| Formula | Space group | Method | Net magnetic moment [μB per atom] |
|---|---|---|---|
| V6Fe4Cu2O17 | #8 | PBE+U | 0.76 |